Calculated properties

We ran DFT (r2SCAN) on an In dangling bond (backed by two P and one O) with added OH near the interface of HfO2 on In-terminated InP(001) (InP side of interface 2 with HfO2 (lower InP(001) face, cation-terminated), distance 1.0 Å) (remark: one site in one model; shallow levels aren't counted; a lower structure may be missing; the passivant also bonds to other atoms; its depth differs with its charge) and found that its equilibrium defect charge state across the full band gap of InP is 0.00 e.